First-principles data

crystal, space group, system, theory, result
Nb8Ta, -, "slab cut parallel to the (100) plane, ≈10 Å thick, Nb → V substitution at the outermost Nb sites", r2SCAN meta-GGA, density of states within about 0.2 eV of the Fermi level 1.037 states/eV per atom
IrYb, -, "slab cut parallel to the (110) plane, ≈12 Å thick, Ir → Pd substitution at the outermost Ir sites", HSE06 hybrid DFT, density of states within about 0.2 eV of the Fermi level 0.545 states/eV per atom
Ru2Co3, Immm, "(001) surface, 12.6 Å film", r2SCAN meta-GGA, density of states within about 0.2 eV of the Fermi level 1.025 states/eV per atom; spin polarisation near the Fermi level -37.35 %; largest spin moment on one atom 2.058 μB
Ti2Zr2N3, C2/m, "(001) face, 10.2 Å slab", r²SCAN+SOC, density of states within about 0.2 eV of the Fermi level 0.543 states/eV per atom
tungsten monoboride, -, "slab cut parallel to the (100) plane, ≈10 Å thick, W → Mo substitution at the outermost W sites", HSE06 hybrid DFT, density of states within about 0.2 eV of the Fermi level 0.344 states/eV per atom
ZnZr2Y, P4mm, -, r2SCAN meta-GGA, density of states within about 0.2 eV of the Fermi level 1.063 states/eV per atom; mean Fermi velocity 2.158 10⁵ m/s
Ti4CO, I41md, "(110) face, 9.9 Å slab", DFT-LDA, density of states within about 0.2 eV of the Fermi level 1.108 states/eV per atom
Zn3Ca2Ge, Pmc21, "(110) face, 11.4 Å slab", BEEF-vdW, density of states within about 0.2 eV of the Fermi level 0.468 states/eV per atom
GaLa2Te, R-3m, -, r2SCAN meta-GGA, density of states within about 0.2 eV of the Fermi level 0.610 states/eV per atom; mean Fermi velocity 3.677 10⁵ m/s
PdIr2Cr, R-3m, "(11-20) face, 8.0 Å slab", r2SCAN meta-GGA, density of states within about 0.2 eV of the Fermi level 0.889 states/eV per atom
NiTiGe2, P4/nmm, "(101) face, 10.1 Å slab", AM05, density of states within about 0.2 eV of the Fermi level 0.675 states/eV per atom
ZrCl, P-3m1, "sheet, 1 layer", HSE03, density of states within about 0.2 eV of the Fermi level 0.510 states/eV per atom
GaZn2CaSi, I-4m2, -, r²SCAN+SOC, density of states within about 0.2 eV of the Fermi level 0.204 states/eV per atom
Rh3V2, Immm, "(110) face, 4.3 Å slab", r²SCAN+SOC, density of states within about 0.2 eV of the Fermi level 1.002 states/eV per atom
NiCuLaGe2, I-4m2, -, r2SCAN meta-GGA, density of states within about 0.2 eV of the Fermi level 0.431 states/eV per atom
Mo8W2Ta, C2/m, "(001) face, 5.9 Å slab", DFT (PBEsol), density of states within about 0.2 eV of the Fermi level 1.060 states/eV per atom